Calculated properties

When monoclinic neptunium tetrafluoride (NpF$_4$) (C2/c) is calculated with DFT-r2SCAN, the electron effective mass at 17° from the normal to the ab plane is 15 m_e and the electron effective mass along the b axis is 25 m_e.

When orthorhombic Mn2 O5 P1 (Pnnm) is calculated with r²SCAN+U, the E$_{form}$ is -2.32 eV per atom.

We ran r²SCAN+rVV10 on monoclinic lanthanum sesquichloride (La$_2$Cl$_3$) (C2/m) and found that its hole effective mass along the b axis is 1.9 m_e, its m$_h$* along [10$\bar{1}$] is 4.9 m_e and its valence-band hole effective mass at an angle of 24° to the reciprocal axis c* is 8.6 m_e.

When monoclinic Ba2 Cl7 Gd1 (P2$_1$/c) is calculated with r²SCAN+rVV10, the occupied Cl 3p band center relative to the valence band maximum is -1.36 eV.

We ran DFT-r2SCAN on monoclinic Ca4 Ir2 Ru1 (C2/m) and found that its 4d orbital population per Ru atom (occupied states) is 7.8, its band center ε_4d − E$_F$ of occupied Ru states is -2.10 eV, its 5d orbital population per Ir atom (occupied states) is 8.4 and its band center ε_5d − E$_F$ of occupied Ir states is -2.88 eV.

When monoclinic F8 Zn2 Zr1 (C2/m) is calculated with r²SCAN+SOC, the spin splitting of the valence band is 0.00 meV, the spin-splitting parameter α of the valence band is 0.00 eV Å, the SOC-induced conduction-band spin splitting is 0.00 meV and the conduction band spin splitting parameter α$_c$ is 0.00 eV Å.

When hexagonal C2 Ga1 Sb1 Zr4 (P$\bar{6}$m2) is calculated with DFT-r2SCAN, the zz component of the Sb electric-field-gradient tensor in its principal axis system is -24.4 ×10²¹ V/m², the (V$_{xx}$ − V$_{yy}$)/V$_{zz}$ at the Sb site is 0.00, the magnitude of the Sb quadrupole coupling constant is 320 MHz and the position of the highest-frequency peak in the antimony NQR spectrum is 96.1 MHz.

When Cs3RbCu2As2 (Pm) is calculated with r²SCAN+rVV10, the energy separation between the two highest valence bands is 0.58 eV.